Computed values

* hexagonal tantalum nitride TaN [P-62m], solute In atoms, chemical-potential range limited by precipitation of the pure elements or by vacancies forming spontaneously, without other compounds as competing phases: RPBE on r²SCAN geometries (remark: the same calculation in r2SCAN missed its lab check; may not be converged with the cell's size; this route is in doubt) equilibrium activation energy of diffusion by Ta vacancies, from its most stable site (Ta-rich) 6.60 eV, equilibrium activation energy of diffusion by Ta vacancies, from its most stable site (N-rich) 4.63 eV